Calculated properties

Formula & Symmetry & Method & d ln μ/d ln V of the magnetic moment μ & K [GPa] \\
\hline
Fe$_{5}$CoGa$_{2}$ & Pbam & r2SCAN meta-GGA & 0.73 & 160 \\
Ni$_{2}$Rh$_{2}$Zn & C2/m & r2SCAN meta-GGA & 1.97 & 206 \\
Fe3Rh4In & P4/mmm & r2SCAN meta-GGA & 0.33 & 199 \\
Sc$_{4}$TiCo$_{5}$ & P4/mmm & r2SCAN meta-GGA & 2.07 & 111 \\
Zr$_{2}$CoPt & Pmc2$_{1}$ & r2SCAN meta-GGA & 3.98 & 149 \\
Mn2Zn6Ga & Fmmm & r2SCAN meta-GGA & 0.79 & 89.8 \\
CaNb2F11 & Ibam & r2SCAN meta-GGA & 0.04 & 64.6 \\
Sr$_{3}$Ca$_{4}$ & Immm & r2SCAN meta-GGA & 0.14 & 14.9 \\
ZnNiGe$_{2}$O$_{6}$ & C2/c & r2SCAN+U & 0.01 & 114 \\
Ti2VAlC & P4/mmm & r2SCAN meta-GGA & 2.09 & 165 \\
YbP$_{5}$ & P2$_{1}$/m & r2SCAN meta-GGA & 1.22 & 45.6 \\
Y5Si3 & I4/mcm & r2SCAN meta-GGA & 0.86 & 65.1 \\